DFT results

crystal	symmetry	case	functional	total energy per atom referenced to zero strain [meV/atom]	mean biaxial stress (tension positive) [GPa]
Al5P3Sb2	R3m	-4.5% biaxial strain in the (10-10) plane, other dimensions held	PET-OMat-S (machine-learned potential)	52.27	-8.289